RPBE gives a perfect crystal of fcc Cu (strained in tension perpendicular to (335) at 0 K, lateral lattice vectors frozen, shear not allowed, minimal cell and hence no slip, tensile stress > 0) a normal stress (at 18% strain) of 17.4 GPa, a normal stress (at 21% strain) of 17.8 GPa, a normal stress (at 22.5% strain) of 17.8 GPa, a normal stress (at 23.25% strain) of 17.8 GPa, a normal stress (at 24% strain) of 17.8 GPa and a normal stress (at 27% strain) of 17.5 GPa.